r²SCAN gives Cs5MnO4 in P-1, no. 2 a maximum on-site magnetic moment of 2.97 μB, a magnetization of 0.00 T and an energy advantage of parallel spin alignment over the best alternative arrangement of -30 meV per magnetic atom.
GGA-PBEsol predicts that Cr2CuH2 in I4/mmm, no. 139 has a maximum on-site magnetic moment of 1.42 μB, a magnetization of 0.00 T, an absolute value of the spin polarization at EF of 0.0 % and an energy advantage of parallel spin alignment over the best alternative arrangement of -50 meV per magnetic atom.
r²SCAN+rVV10 predicts that Cs2CrP2 in Cmcm, no. 63 (remark: the magnetic order is undecided) has a maximum on-site magnetic moment of 3.37 μB, a magnetization of 0.00 T, an absolute value of the spin polarization at EF of 0.0 % and an energy advantage of parallel spin alignment over the best alternative arrangement of 0.0 meV per magnetic atom.
r²SCAN+U predicts that NiFeF6 in P21/c, no. 14 has a maximum on-site magnetic moment of 3.98 μB, a magnetization of 0.00 T and an energy advantage of parallel spin alignment over the best alternative arrangement of -34 meV per magnetic atom.
GGA-PBE predicts that ilmenite-type NaMnCl3 has a maximum on-site magnetic moment of 4.36 μB, a magnetization of 0.00 T and an energy advantage of parallel spin alignment over the best alternative arrangement of -6 meV per magnetic atom.
r²SCAN gives La2Co2O5 in I-42m, no. 121 a maximum on-site magnetic moment of 2.23 μB, a magnetization of 0.00 T and an energy advantage of parallel spin alignment over the best alternative arrangement of -93 meV per magnetic atom.
r²SCAN+rVV10 predicts that Co2(AsO4)F in I41/amd, no. 141 has a maximum on-site magnetic moment of 2.56 μB, a magnetization of 0.00 T and an energy advantage of parallel spin alignment over the best alternative arrangement of -17 meV per magnetic atom.
r²SCAN+U predicts that Mn3(PO4)2 in Cmce has a maximum on-site magnetic moment of 4.24 μB, a magnetization of 0.00 T and an energy advantage of parallel spin alignment over the best alternative arrangement of -40.1 meV per magnetic atom.